Relaxed structures from a DFT study of W substituting for Co at the coincidence interface of Si-terminated CoSi2(111) with N-terminated WC-type TaN(0001)

They can include metastable forms and reference structures, such as a clean host or a free molecule. Learned potentials proposed many of the starting structures, and made any amorphous part.

A periodic cell (Co34N48Si70Ta36W), relaxed in r2SCAN with the first 45 atoms held:
189
Lattice="9.3964 3.255 0 -7.5171 6.51 0 -0.7754 0.2275 25.0582" pbc="T T T"
Ta 1.243 6.477 20.294
Ta -1.62 7.061 20.345
Ta -4.402 7.584 20.32
Ta 0.317 9.251 20.282
Ta 0.34 1.654 20.4
Ta -2.516 2.176 20.389
Ta 5.021 3.206 20.403
Ta 2.19 3.766 20.399
Ta -0.641 4.386 20.411
Ta -3.502 4.877 20.402
Ta -6.312 5.417 20.385
Ta 4.037 5.917 20.4
N -1.221 1.073 21.616
N 5.325 4.849 21.649
N 1.466 8.096 21.562
N -2.223 3.815 21.657
N -5.101 4.271 21.656
N -0.349 6.086 21.668
N -5.903 7.038 21.727
N -1.121 8.677 21.718
N 3.455 2.626 21.77
N 0.604 3.313 21.799
N 2.375 5.402 21.755
N -3.159 6.54 21.75
Si 0.085 7.573 22.545
Si -4.241 7.507 22.83
Si 1.646 4.193 22.98
Si -0.588 0.895 23.198
Si -2.207 4.074 23.346
Si 5.314 4.475 23.313
Si 3.679 7.435 23.266
Co -2.213 6.383 23.612
Co -6.064 6.495 23.664
Co 6.92 2.899 23.793
Co 3.489 3.047 23.754
Co 1.75 6.306 23.801
Co -0.223 3.015 23.899
Co -4.011 3.235 24.411
Si -0.274 5.268 24.539
Si -4.089 5.486 24.519
Si 1.522 8.485 24.531
Si -2.158 1.924 24.7
Si 1.625 2.029 24.684
Si 3.479 5.184 24.723
Si -2.314 8.387 24.719
Si -5.258 6.037 0.982
Si -1.427 6.003 0.982
Si 2.292 6.012 1.03
Si 0.361 9.228 1.047
Si 0.425 2.749 1.107
Si 4.162 2.759 1.091
Si 5.982 5.889 1.446
Co -3.35 4.878 1.677
Co 0.397 4.923 1.783
Co 2.269 8.187 1.751
Co -1.473 1.615 1.886
Co 2.293 1.636 1.859
Co 4.089 4.874 1.937
Co -1.515 8.13 1.867
Si 0.407 0.552 2.621
Si -1.471 3.826 2.614
Si -3.383 7.023 2.607
Si 0.397 7.079 2.575
Si 4.103 7.106 2.603
Si 6.005 3.749 2.697
Si 2.216 3.795 2.658
Si -3.425 4.859 4.06
Si 0.323 4.853 4.115
Si 2.223 8.141 4.092
Si -1.571 1.582 4.183
Si 2.201 1.609 4.154
Si 4.054 4.842 4.21
Si -1.559 8.12 4.161
Co 0.357 7.037 4.849
Co 0.312 0.528 4.923
Co -1.584 3.748 4.902
Co -3.456 7.012 4.89
Co 4.097 7.048 4.877
Co 2.166 3.753 4.955
Co 5.929 3.771 4.983
Si -1.543 5.951 5.538
Si 2.213 5.949 5.648
Si 0.286 2.671 5.729
Si 4.052 2.67 5.714
Si -5.351 5.942 5.672
Si 5.919 5.926 5.745
Si 0.309 9.194 5.667
Si 0.328 7.043 7.117
Si 4.004 7.007 7.148
Si 0.225 0.51 7.218
Si -1.647 3.681 7.17
Si 2.155 3.681 7.218
Si -3.548 7.046 7.155
Si 5.863 3.745 7.266
Co -1.598 5.952 7.782
Co -5.45 5.909 8.004
Co 2.229 5.882 7.967
Co 0.248 9.149 7.976
Co 3.981 2.624 8.073
Co 0.196 2.669 8.116
Co 5.817 5.915 8.179
Si -3.478 4.907 8.341
Si 0.298 4.912 8.342
Si -1.639 8.059 8.736
Si -1.706 1.493 8.821
Si 2.111 1.516 8.845
Si 2.078 8.003 8.786
Si 3.935 4.712 8.929
Si -1.799 5.87 10.049
Si 0.182 9.008 10.221
Si 0.166 2.17 10.305
Si 1.948 5.669 10.25
Si -5.611 5.768 10.281
Si 3.93 2.429 10.35
Co -0.119 4.433 10.387
Co -3.629 4.551 10.443
Si 5.733 5.539 10.449
Co -1.63 7.916 11.063
Co -1.685 1.294 11.178
Co 2.09 1.288 11.247
Co 1.878 7.803 11.159
Si -1.895 3.625 11.569
Si 0 6.374 11.599
Si -3.525 6.563 11.579
Si 4.055 7.053 11.685
Si 1.303 3.526 11.771
W 3.574 4.465 11.902
Si 5.96 3.553 12.038
Si -7.469 6.58 12.236
N -6.032 7.102 13.141
N 1.63 8.246 13.142
N -1.191 1.047 13.153
N -3.16 6.498 13.249
N -1.281 8.741 13.169
N 3.467 2.812 13.327
N 0.659 3.303 13.339
N -2.141 3.799 13.256
N -5.004 4.313 13.295
N 5.334 4.774 13.267
N 2.525 5.452 13.348
N -0.262 6.005 13.254
Ta -2.467 2.156 14.533
Ta -3.427 4.877 14.533
Ta 1.288 6.561 14.523
Ta -1.568 7.076 14.507
Ta -4.398 7.624 14.498
Ta 0.314 9.217 14.529
Ta 0.321 1.669 14.572
Ta 5.007 3.233 14.647
Ta 2.218 3.82 14.613
Ta -0.615 4.376 14.554
Ta -6.228 5.439 14.55
Ta 4.113 5.949 14.595
N -1.247 1.098 16.024
N -2.184 3.797 16.016
N -5.002 4.336 16.029
N -0.304 5.988 16
N -3.139 6.517 15.994
N -5.949 7.071 16.018
N 1.582 8.153 16.01
N -1.243 8.671 16.03
N 3.445 2.712 16.068
N 0.631 3.275 16.054
N 5.346 4.879 16.064
N 2.53 5.44 16.061
Ta 1.253 6.516 17.437
Ta -1.573 7.051 17.436
Ta -4.391 7.591 17.445
Ta 0.316 9.231 17.434
Ta 0.312 1.64 17.47
Ta -2.502 2.181 17.471
Ta 5.014 3.255 17.49
Ta 2.191 3.802 17.491
Ta -0.633 4.35 17.468
Ta -3.449 4.882 17.461
Ta -6.263 5.429 17.453
Ta 4.078 5.968 17.489
N 1.563 8.138 18.847
N -1.245 1.108 18.885
N 3.445 2.708 18.907
N 0.617 3.272 18.921
N -2.204 3.814 18.92
N -5.035 4.336 18.914
N 5.324 4.872 18.924
N 2.5 5.411 18.896
N -0.333 5.978 18.87
N -3.15 6.499 18.88
N -5.969 7.049 18.895
N -1.256 8.673 18.872

A periodic cell (Co34N48Si70Ta36W), relaxed in r2SCAN with the first 45 atoms held:
189
Lattice="9.3964 3.255 0 -7.5171 6.51 0 -0.7754 0.2275 25.0582" pbc="T T T"
Ta 1.243 6.477 20.294
Ta -1.62 7.061 20.345
Ta -4.402 7.584 20.32
Ta 0.317 9.251 20.282
Ta 0.34 1.654 20.4
Ta -2.516 2.176 20.389
Ta 5.021 3.206 20.403
Ta 2.19 3.766 20.399
Ta -0.641 4.386 20.411
Ta -3.502 4.877 20.402
Ta -6.312 5.417 20.385
Ta 4.037 5.917 20.4
N -1.221 1.073 21.616
N 5.325 4.849 21.649
N 1.466 8.096 21.562
N -2.223 3.815 21.657
N -5.101 4.271 21.656
N -0.349 6.086 21.668
N -5.903 7.038 21.727
N -1.121 8.677 21.718
N 3.455 2.626 21.77
N 0.604 3.313 21.799
N 2.375 5.402 21.755
N -3.159 6.54 21.75
Si 0.085 7.573 22.545
Si -4.241 7.507 22.83
Si 1.646 4.193 22.98
Si -0.588 0.895 23.198
Si -2.207 4.074 23.346
Si 5.314 4.475 23.313
Si 3.679 7.435 23.266
Co -2.213 6.383 23.612
Co -6.064 6.495 23.664
Co 6.92 2.899 23.793
Co 3.489 3.047 23.754
Co 1.75 6.306 23.801
Co -0.223 3.015 23.899
Co -4.011 3.235 24.411
Si -0.274 5.268 24.539
Si -4.089 5.486 24.519
Si 1.522 8.485 24.531
Si -2.158 1.924 24.7
Si 1.625 2.029 24.684
Si 3.479 5.184 24.723
Si -2.314 8.387 24.719
Si 7.904 2.761 1.047
Si -1.405 6.042 0.985
Si -5.232 6.081 0.987
Si 2.321 6.065 1.029
Si 0.448 2.797 1.103
Si 4.183 2.804 1.092
Si 6.024 5.954 1.457
Co -3.32 4.937 1.696
Co 0.432 4.978 1.777
Co 2.299 8.243 1.761
Co -1.44 1.664 1.888
Co 2.32 1.69 1.864
Co 4.128 4.934 1.935
Co -1.487 8.182 1.868
Si 0.443 0.618 2.644
Si -1.427 3.885 2.617
Si -3.35 7.093 2.617
Si 0.431 7.139 2.568
Si 4.141 7.17 2.623
Si 6.045 3.814 2.696
Si 2.255 3.86 2.653
Si -3.356 4.963 4.075
Si 0.398 4.965 4.104
Si 2.293 8.257 4.106
Si -1.495 1.689 4.185
Si 2.263 1.72 4.161
Si 4.124 4.975 4.212
Si -1.501 8.237 4.165
Co 0.423 7.161 4.835
Co -1.491 3.857 4.899
Co -3.392 7.131 4.904
Co 4.173 7.182 4.908
Co 0.393 0.648 4.962
Co 2.237 3.874 4.951
Co 5.998 3.896 4.983
Si -1.464 6.061 5.502
Si 2.279 6.079 5.633
Si 4.121 2.808 5.718
Si -5.275 6.077 5.737
Si 6.014 6.062 5.742
Si 0.383 9.324 5.67
Si 0.376 2.799 5.761
Si 0.427 7.225 7.111
Si -1.512 3.849 7.166
Si 2.242 3.878 7.222
Si -3.471 7.245 7.173
Si 4.112 7.179 7.178
Si 0.347 0.678 7.267
Si 5.97 3.931 7.264
Co -1.504 6.157 7.722
Co 2.297 6.09 7.926
Co 0.342 9.337 7.979
Co 4.076 2.828 8.077
Co -5.318 6.091 8.127
Co -3.436 2.853 8.158
Co 0.328 2.853 8.186
Si -3.321 5.086 8.304
Si 0.355 5.107 8.385
Si -1.547 8.221 8.725
Si 2.177 8.196 8.801
Si -1.562 1.674 8.861
Si 4.056 4.959 8.855
Si 2.22 1.745 8.962
Si -1.646 5.991 10.001
Si 2.118 5.929 10.182
Si 0.272 9.191 10.206
Si 4.142 2.774 10.328
Co -3.588 4.774 10.396
Si 5.872 5.752 10.408
Si -5.521 6.079 10.392
Si 0.293 2.473 10.459
Co 0.118 4.689 10.481
Co -1.538 8.079 11.058
Co -1.625 1.454 11.202
Co 1.941 7.975 11.157
Co 3.903 4.934 11.389
Si -1.794 3.816 11.529
Si 0.074 6.585 11.644
Si -3.334 6.666 11.606
Si 4.102 7.191 11.622
W 2.317 1.838 11.832
Si 5.954 3.651 11.996
Si 1.534 4.231 12.058
Si -7.489 6.619 12.256
N 1.601 8.239 13.149
N -1.295 8.738 13.102
N -1.192 1.052 13.163
N -2.131 3.815 13.226
N 5.262 4.747 13.173
N 2.444 5.271 13.181
N -0.279 6.03 13.248
N -6.05 7.048 13.237
N 0.707 3.257 13.288
N -5.028 4.295 13.276
N -3.144 6.445 13.295
N 3.389 2.62 13.354
Ta -2.505 2.154 14.492
Ta -0.61 4.354 14.543
Ta -3.448 4.833 14.532
Ta 4.064 5.9 14.516
Ta 1.278 6.527 14.514
Ta -1.57 7.061 14.519
Ta 0.287 9.21 14.518
Ta 0.299 1.653 14.605
Ta 4.962 3.198 14.578
Ta -6.261 5.39 14.569
Ta -4.41 7.532 14.597
Ta 2.21 3.761 14.66
N -1.272 1.087 16.013
N -2.194 3.777 16.003
N -5.021 4.3 16.014
N 5.316 4.862 16.013
N 2.508 5.415 16.033
N -0.313 5.97 15.999
N -3.138 6.481 16.019
N 1.561 8.131 16.007
N -1.265 8.665 16.014
N 3.438 2.676 16.078
N 0.613 3.256 16.068
N -5.98 7.037 16.056
Ta 1.243 6.5 17.432
Ta -1.579 7.038 17.439
Ta 0.301 9.218 17.429
Ta 0.296 1.624 17.482
Ta -2.52 2.165 17.455
Ta 5.005 3.243 17.473
Ta 2.182 3.786 17.497
Ta -0.646 4.335 17.468
Ta -3.46 4.859 17.462
Ta -6.276 5.405 17.46
Ta 4.066 5.949 17.464
Ta -4.4 7.571 17.472
N 1.552 8.128 18.846
N -1.258 1.101 18.883
N 3.444 2.702 18.909
N 0.61 3.266 18.924
N -2.211 3.802 18.916
N -5.04 4.32 18.911
N 5.316 4.863 18.914
N 2.496 5.404 18.892
N -0.337 5.969 18.87
N -3.151 6.486 18.886
N -5.977 7.037 18.902
N -1.263 8.668 18.869

A periodic cell (Co34N48Si70Ta36W), relaxed in r2SCAN with the first 45 atoms held:
189
Lattice="9.3964 3.255 0 -7.5171 6.51 0 -0.7754 0.2275 25.0582" pbc="T T T"
Ta 1.243 6.477 20.294
Ta -1.62 7.061 20.345
Ta -4.402 7.584 20.32
Ta 0.317 9.251 20.282
Ta 0.34 1.654 20.4
Ta -2.516 2.176 20.389
Ta 5.021 3.206 20.403
Ta 2.19 3.766 20.399
Ta -0.641 4.386 20.411
Ta -3.502 4.877 20.402
Ta -6.312 5.417 20.385
Ta 4.037 5.917 20.4
N -1.221 1.073 21.616
N 5.325 4.849 21.649
N 1.466 8.096 21.562
N -2.223 3.815 21.657
N -5.101 4.271 21.656
N -0.349 6.086 21.668
N -5.903 7.038 21.727
N -1.121 8.677 21.718
N 3.455 2.626 21.77
N 0.604 3.313 21.799
N 2.375 5.402 21.755
N -3.159 6.54 21.75
Si 0.085 7.573 22.545
Si -4.241 7.507 22.83
Si 1.646 4.193 22.98
Si -0.588 0.895 23.198
Si -2.207 4.074 23.346
Si 5.314 4.475 23.313
Si 3.679 7.435 23.266
Co -2.213 6.383 23.612
Co -6.064 6.495 23.664
Co 6.92 2.899 23.793
Co 3.489 3.047 23.754
Co 1.75 6.306 23.801
Co -0.223 3.015 23.899
Co -4.011 3.235 24.411
Si -0.274 5.268 24.539
Si -4.089 5.486 24.519
Si 1.522 8.485 24.531
Si -2.158 1.924 24.7
Si 1.625 2.029 24.684
Si 3.479 5.184 24.723
Si -2.314 8.387 24.719
Si -5.235 6.032 0.99
Si -1.404 5.996 0.986
Si 2.321 6.009 1.03
Si 0.388 9.218 1.049
Si 0.454 2.739 1.109
Si 4.19 2.753 1.093
Si 6.033 5.882 1.45
Co -3.324 4.871 1.689
Co 0.434 4.92 1.781
Co 2.296 8.178 1.761
Co -1.429 1.601 1.895
Co 2.331 1.63 1.867
Co 4.13 4.874 1.935
Co -1.483 8.118 1.876
Si 0.455 0.542 2.635
Si -1.425 3.823 2.613
Si 2.259 3.792 2.644
Si -3.345 7.013 2.639
Si 0.427 7.068 2.607
Si 4.142 7.097 2.624
Si 6.05 3.74 2.697
Si -3.361 4.846 4.086
Si 0.399 4.857 4.114
Si 2.282 8.122 4.105
Si -1.492 1.568 4.191
Si 2.282 1.586 4.166
Si 4.139 4.835 4.21
Si -1.485 8.082 4.175
Co 0.398 0.5 4.935
Co -1.483 3.757 4.891
Co 2.256 3.751 4.933
Co -3.373 6.992 4.936
Co 0.426 7.016 4.901
Co 4.148 7.029 4.911
Co 6.007 3.739 4.976
Si -1.467 5.928 5.642
Si 4.134 2.648 5.742
Si 0.379 2.655 5.711
Si -5.259 5.921 5.713
Si 2.274 5.927 5.708
Si 6.028 5.926 5.677
Si 0.391 9.172 5.681
Si 0.352 0.469 7.216
Si -1.477 3.687 7.162
Si 2.243 3.707 7.158
Si 5.983 3.687 7.247
Si -3.401 7.016 7.215
Si 0.416 7.002 7.182
Si 4.104 6.955 7.194
Co -1.475 5.915 7.936
Co 6.031 5.879 8.002
Co 0.358 9.147 7.983
Co 0.38 2.616 8.065
Co 4.069 2.641 8.129
Co -5.307 5.849 8.059
Co 2.269 5.844 8.061
Si -3.352 4.814 8.429
Si 0.308 4.83 8.609
Si 2.222 1.408 8.812
Si -1.511 1.523 8.791
Si 4.216 4.846 8.775
Si 2.183 8.028 8.796
Si -1.526 8.064 8.78
W 2.188 3.69 9.838
Si -1.538 5.844 10.192
Si 0.292 9.159 10.222
Si 5.993 5.761 10.278
Si -5.517 5.881 10.346
Si 0.225 2.442 10.424
Si 2.299 6.008 10.383
Si 4.234 2.537 10.487
Co -3.499 4.778 10.568
Co -1.452 8.002 11.113
Co -1.554 1.467 11.174
Co 1.946 7.971 11.187
Co 4.203 4.874 11.263
Co 2.194 1.374 11.351
Si -1.788 3.731 11.601
Si -3.383 6.764 11.604
Si 0.178 6.527 11.662
Si 4.15 7.112 11.651
Si 6.034 3.652 11.989
Si -7.45 6.654 12.243
Si 2.094 3.805 12.3
N 5.295 4.803 13.138
N -6.025 7.111 13.148
N -1.27 8.776 13.118
N -1.192 1.078 13.151
N -0.24 6.011 13.233
N 1.611 8.268 13.152
N 3.284 2.789 13.28
N 0.698 3.339 13.314
N -2.152 3.827 13.259
N -5.021 4.307 13.282
N 2.461 5.307 13.287
N -3.16 6.519 13.273
Ta -2.504 2.172 14.502
Ta 4.952 3.236 14.544
Ta -0.612 4.382 14.541
Ta -3.446 4.886 14.534
Ta -6.241 5.437 14.546
Ta 4.069 5.931 14.534
Ta 1.291 6.558 14.526
Ta -1.567 7.092 14.492
Ta -4.425 7.615 14.522
Ta 0.298 9.238 14.516
Ta 0.305 1.697 14.568
Ta 2.178 3.813 14.749
N -1.268 1.108 16.012
N -2.199 3.802 16.007
N -5.016 4.333 16.014
N 5.317 4.879 16.014
N -0.312 5.994 15.995
N -3.142 6.52 15.994
N -5.966 7.074 16.025
N 1.568 8.16 16.004
N -1.267 8.689 15.996
N 3.442 2.701 16.074
N 0.596 3.273 16.089
N 2.513 5.456 16.069
Ta -6.273 5.43 17.449
Ta 1.242 6.524 17.438
Ta -1.581 7.058 17.427
Ta 0.302 9.237 17.424
Ta 0.296 1.638 17.475
Ta -2.519 2.181 17.455
Ta 5.006 3.259 17.465
Ta 2.182 3.803 17.519
Ta -0.651 4.354 17.471
Ta -3.459 4.883 17.456
Ta 4.07 5.972 17.473
Ta -4.397 7.59 17.451
N 1.555 8.142 18.844
N -1.257 1.11 18.882
N 3.447 2.708 18.908
N 0.606 3.272 18.928
N -2.212 3.813 18.917
N -5.04 4.335 18.909
N 5.317 4.871 18.915
N 2.498 5.418 18.897
N -0.339 5.982 18.869
N -3.152 6.499 18.879
N -5.975 7.049 18.896
N -1.264 8.678 18.865

A periodic cell (Co34N48Si70Ta36W), relaxed in r2SCAN with the first 45 atoms held:
189
Lattice="9.3964 3.255 0 -7.5171 6.51 0 -0.7754 0.2275 25.0582" pbc="T T T"
Ta 1.243 6.477 20.294
Ta -1.62 7.061 20.345
Ta -4.402 7.584 20.32
Ta 0.317 9.251 20.282
Ta 0.34 1.654 20.4
Ta -2.516 2.176 20.389
Ta 5.021 3.206 20.403
Ta 2.19 3.766 20.399
Ta -0.641 4.386 20.411
Ta -3.502 4.877 20.402
Ta -6.312 5.417 20.385
Ta 4.037 5.917 20.4
N -1.221 1.073 21.616
N 5.325 4.849 21.649
N 1.466 8.096 21.562
N -2.223 3.815 21.657
N -5.101 4.271 21.656
N -0.349 6.086 21.668
N -5.903 7.038 21.727
N -1.121 8.677 21.718
N 3.455 2.626 21.77
N 0.604 3.313 21.799
N 2.375 5.402 21.755
N -3.159 6.54 21.75
Si 0.085 7.573 22.545
Si -4.241 7.507 22.83
Si 1.646 4.193 22.98
Si -0.588 0.895 23.198
Si -2.207 4.074 23.346
Si 5.314 4.475 23.313
Si 3.679 7.435 23.266
Co -2.213 6.383 23.612
Co -6.064 6.495 23.664
Co 6.92 2.899 23.793
Co 3.489 3.047 23.754
Co 1.75 6.306 23.801
Co -0.223 3.015 23.899
Co -4.011 3.235 24.411
Si -0.274 5.268 24.539
Si -4.089 5.486 24.519
Si 1.522 8.485 24.531
Si -2.158 1.924 24.7
Si 1.625 2.029 24.684
Si 3.479 5.184 24.723
Si -2.314 8.387 24.719
Si -5.259 5.985 0.987
Si -1.422 5.956 0.982
Si 2.296 5.959 1.032
Si 0.438 2.691 1.113
Si 4.17 2.709 1.095
Si 0.365 9.175 1.052
Si 6 5.818 1.438
Co -3.347 4.81 1.673
Co 0.407 4.869 1.787
Co 2.265 8.124 1.764
Co -1.454 1.555 1.892
Co 2.308 1.574 1.865
Co 4.097 4.818 1.938
Co -1.51 8.065 1.875
Si 0.421 0.481 2.626
Si -1.457 3.763 2.61
Si -3.373 6.94 2.627
Si 0.389 7.006 2.619
Si 4.107 7.039 2.589
Si 2.227 3.727 2.659
Si 6.02 3.678 2.686
Si -3.412 4.728 4.069
Si 0.34 4.744 4.127
Si 2.207 7.997 4.112
Si -1.539 1.458 4.191
Si 2.229 1.473 4.164
Si 4.073 4.697 4.212
Si -1.549 7.967 4.175
Co 0.34 0.374 4.92
Co -1.548 3.645 4.9
Co -3.427 6.846 4.916
Co 0.339 6.889 4.928
Co 4.081 6.894 4.866
Co 2.188 3.628 4.952
Co 5.957 3.625 4.953
Si 0.311 2.533 5.693
Si 4.068 2.506 5.687
Si -5.322 5.79 5.686
Si -1.545 5.787 5.704
Si 2.181 5.782 5.715
Si 5.972 5.797 5.673
Si 0.327 9.05 5.68
Si 4.033 6.794 7.097
Si 0.286 0.299 7.201
Si -1.581 3.523 7.19
Si 2.132 3.545 7.222
Si 5.899 3.529 7.219
Si -3.49 6.774 7.197
Si 0.27 6.798 7.225
Co 0.28 2.44 8.012
Co 3.995 2.376 8
Co -5.393 5.663 8.012
Co 5.897 5.708 7.998
Co 0.246 8.991 7.983
Co -1.596 5.69 8.051
Co 2.15 5.711 8.068
Si -3.44 4.645 8.607
Si 4.028 4.457 8.655
Si 2.007 7.938 8.747
Si 2.128 1.321 8.8
Si -1.595 1.365 8.773
Si 0.255 4.568 8.807
Si -1.616 7.886 8.77
W 3.993 6.738 9.704
Si 0.306 2.322 10.272
Si 3.953 2.347 10.308
Si 6 5.46 10.294
Si -1.651 5.66 10.3
Si -5.509 5.756 10.331
Si 0.211 9.015 10.263
Si 1.924 5.456 10.403
Co 3.974 4.473 10.913
Co 1.978 7.814 11.121
Co -1.595 7.895 11.05
Co 2.088 1.184 11.184
Co -1.565 1.333 11.179
Co 0.142 4.358 11.241
Si -1.936 3.605 11.607
Si -3.446 6.672 11.599
Si 0.143 6.66 11.667
Si 2.224 3.289 12.016
Si 5.838 3.634 12.007
Si 3.602 6.536 12.168
Si -7.437 6.604 12.204
N -1.169 1.095 13.129
N -6.019 7.13 13.143
N 1.637 8.287 13.115
N -1.298 8.791 13.124
N 0.757 3.394 13.15
N -0.227 6.087 13.238
N 3.378 2.825 13.311
N -2.193 3.824 13.265
N -4.998 4.311 13.293
N 5.358 4.837 13.269
N 2.624 5.563 13.294
N -3.179 6.527 13.266
Ta 0.325 1.731 14.522
Ta -2.466 2.188 14.533
Ta -0.581 4.41 14.498
Ta -3.437 4.901 14.54
Ta -6.224 5.469 14.546
Ta 1.294 6.594 14.544
Ta -1.576 7.109 14.492
Ta -4.42 7.644 14.521
Ta 0.308 9.257 14.499
Ta 4.977 3.266 14.592
Ta 2.209 3.911 14.62
Ta 4.146 5.974 14.66
N -1.24 1.122 16.006
N 0.628 3.312 16.028
N -2.178 3.827 16.005
N -0.307 6.008 15.988
N -3.137 6.542 15.995
N -5.955 7.099 16.013
N 1.581 8.186 16.006
N -1.252 8.7 16.003
N 3.43 2.742 16.054
N -4.999 4.37 16.051
N 5.355 4.887 16.07
N 2.524 5.479 16.073
Ta 1.248 6.538 17.439
Ta -1.573 7.071 17.427
Ta -4.392 7.612 17.444
Ta 0.314 9.252 17.422
Ta 0.311 1.66 17.455
Ta -2.498 2.197 17.468
Ta 5.012 3.269 17.478
Ta 2.188 3.821 17.487
Ta -0.634 4.368 17.454
Ta -3.445 4.901 17.464
Ta -6.265 5.452 17.455
Ta 4.08 5.985 17.504
N 1.561 8.152 18.845
N -1.243 1.117 18.88
N 3.445 2.719 18.904
N 0.616 3.282 18.916
N -2.201 3.822 18.917
N -5.035 4.349 18.917
N 5.327 4.877 18.923
N 2.499 5.421 18.896
N -0.335 5.988 18.865
N -3.149 6.511 18.878
N -5.971 7.063 18.892
N -1.258 8.684 18.866

A periodic cell (Co34N48Si70Ta36W), relaxed in r2SCAN with the first 45 atoms held:
189
Lattice="9.3964 3.255 0 -7.5171 6.51 0 -0.7754 0.2275 25.0582" pbc="T T T"
Ta 1.243 6.477 20.294
Ta -1.62 7.061 20.345
Ta -4.402 7.584 20.32
Ta 0.317 9.251 20.282
Ta 0.34 1.654 20.4
Ta -2.516 2.176 20.389
Ta 5.021 3.206 20.403
Ta 2.19 3.766 20.399
Ta -0.641 4.386 20.411
Ta -3.502 4.877 20.402
Ta -6.312 5.417 20.385
Ta 4.037 5.917 20.4
N -1.221 1.073 21.616
N 5.325 4.849 21.649
N 1.466 8.096 21.562
N -2.223 3.815 21.657
N -5.101 4.271 21.656
N -0.349 6.086 21.668
N -5.903 7.038 21.727
N -1.121 8.677 21.718
N 3.455 2.626 21.77
N 0.604 3.313 21.799
N 2.375 5.402 21.755
N -3.159 6.54 21.75
Si 0.085 7.573 22.545
Si -4.241 7.507 22.83
Si 1.646 4.193 22.98
Si -0.588 0.895 23.198
Si -2.207 4.074 23.346
Si 5.314 4.475 23.313
Si 3.679 7.435 23.266
Co -2.213 6.383 23.612
Co -6.064 6.495 23.664
Co 6.92 2.899 23.793
Co 3.489 3.047 23.754
Co 1.75 6.306 23.801
Co -0.223 3.015 23.899
Co -4.011 3.235 24.411
Si -0.274 5.268 24.539
Si -4.089 5.486 24.519
Si 1.522 8.485 24.531
Si -2.158 1.924 24.7
Si 1.625 2.029 24.684
Si 3.479 5.184 24.723
Si -2.314 8.387 24.719
Si -5.23 6.041 0.981
Si -1.4 6.005 0.978
Si 2.321 6.018 1.025
Si 0.385 9.233 1.043
Si 0.454 2.747 1.106
Si 4.185 2.766 1.085
Si 6.032 5.894 1.448
Co -3.311 4.886 1.683
Co 2.297 8.194 1.744
Co 0.437 4.926 1.777
Co -1.436 1.613 1.894
Co 2.331 1.638 1.859
Co 4.127 4.885 1.926
Co -1.49 8.136 1.863
Si 0.427 7.085 2.548
Si 0.452 0.558 2.617
Si -1.422 3.831 2.618
Si -3.345 7.03 2.623
Si 4.149 7.122 2.575
Si 2.261 3.797 2.66
Si 6.042 3.755 2.698
Si 2.275 1.607 4.149
Si -3.336 4.871 4.069
Si 0.401 4.857 4.105
Si 2.289 8.149 4.077
Si -1.506 1.594 4.188
Si 4.127 4.832 4.193
Si -1.507 8.123 4.154
Co 0.403 7.046 4.809
Co 4.185 7.046 4.836
Co 0.387 0.538 4.913
Co -1.475 3.765 4.909
Co -3.378 7.03 4.918
Co 2.248 3.741 4.965
Co 5.987 3.768 4.988
Si 2.277 5.973 5.532
Si -5.262 5.945 5.64
Si -1.475 5.956 5.589
Si 0.387 9.194 5.627
Si 6.033 5.946 5.7
Si 0.375 2.672 5.756
Si 4.123 2.668 5.766
Si 0.36 7.047 7.078
Si 4.142 7.005 7.096
Si 0.339 0.529 7.204
Si -1.497 3.714 7.185
Si 2.238 3.672 7.234
Si -3.441 7.049 7.208
Si 5.969 3.733 7.258
Co 2.252 5.942 7.772
Co -5.347 5.884 7.935
Co -1.498 5.96 7.862
Co 0.344 9.172 7.909
Co 6.011 5.941 8.069
Co 0.36 2.648 8.197
Co 4.072 2.626 8.226
Si -3.38 4.914 8.421
Si 0.376 4.892 8.459
Si 4.089 4.866 8.565
Si 2.174 8.03 8.668
Si -1.564 1.503 8.817
Si -1.499 8.028 8.829
Si 2.211 1.428 8.906
Si 2.199 5.842 9.976
Si 0.369 9.044 10.105
Si -5.439 5.563 10.204
Si -1.429 5.553 10.168
Si 5.843 5.482 10.324
Si 0.294 2.123 10.433
Si 4.149 2.171 10.509
Co -3.455 4.428 10.495
Co 0.581 4.325 10.587
Co 3.79 4.435 10.716
Co 1.931 7.765 11.127
Co 2.123 1.019 11.239
Co 7.729 4.477 11.208
W -1.139 7.724 11.47
Si -1.649 3.511 11.563
Si -3.391 6.392 11.558
Si 4.078 6.84 11.645
Si 5.649 3.676 11.957
Si 2.053 3.137 12.079
Si 1.081 5.824 12.107
Si -7.439 6.553 12.245
N 1.63 8.242 13.149
N -1.182 1.012 13.161
N -2.097 3.772 13.219
N -5.025 4.265 13.227
N -0.254 6.093 13.195
N -6.007 7.051 13.174
N -1.32 8.755 13.22
N 3.334 2.782 13.304
N 0.727 3.26 13.306
N 5.327 4.793 13.282
N 2.386 5.457 13.285
N -3.164 6.486 13.257
Ta -2.489 2.153 14.511
Ta -0.601 4.367 14.532
Ta -3.429 4.843 14.502
Ta -6.228 5.412 14.546
Ta 4.059 5.942 14.541
Ta -1.577 7.07 14.532
Ta -4.412 7.588 14.52
Ta 0.3 9.226 14.546
Ta 0.31 1.662 14.57
Ta 4.95 3.241 14.607
Ta 1.251 6.593 14.623
Ta 2.176 3.848 14.665
N -1.263 1.097 16.022
N -2.188 3.793 15.999
N -5.008 4.32 16.011
N 5.318 4.878 16.035
N -0.328 5.982 16.024
N -3.147 6.503 15.992
N -5.958 7.061 16.024
N 1.571 8.173 16.038
N -1.271 8.681 16.023
N 3.422 2.707 16.067
N 0.61 3.273 16.066
N 2.503 5.453 16.073
Ta -1.588 7.052 17.445
Ta -4.4 7.588 17.449
Ta 0.302 9.235 17.44
Ta 0.3 1.637 17.472
Ta -2.517 2.178 17.461
Ta 5 3.256 17.48
Ta 2.179 3.801 17.501
Ta -0.647 4.346 17.471
Ta -3.457 4.875 17.451
Ta -6.267 5.428 17.456
Ta 4.069 5.967 17.477
Ta 1.24 6.52 17.461
N -1.253 1.11 18.884
N 3.441 2.707 18.907
N 0.61 3.271 18.924
N -2.211 3.811 18.916
N -5.038 4.332 18.91
N 5.317 4.871 18.918
N 2.498 5.411 18.899
N -0.343 5.975 18.875
N -3.156 6.494 18.88
N -5.973 7.048 18.897
N 1.559 8.143 18.852
N -1.266 8.677 18.872
